DFT results

When the (100) surface of Ti2Co2Al [P4/mbm] (6.8 Å film) is calculated with EAM (force field), the surface energy is 1.44 J/m2.
When CdPb<sub>2</sub>S<sub>2</sub>Se(010) [P1] (4.2 Å film) is calculated with DFT (PBEsol), the surface energy is 0.23 J/m2.
We ran DFT (PBEsol) on Ba<sub>2</sub>Bi<sub>2</sub>Cd(100) [Cmc2<sub>1</sub>] (10.0 Å film) and found that its surface energy is 0.64 J/m2.
When In<sub>3</sub>Mg<sub>2</sub>(10-11) [R-3m] (11.5 Å film) is calculated with r²SCAN+rVV10, the surface energy is 0.75 J/m2.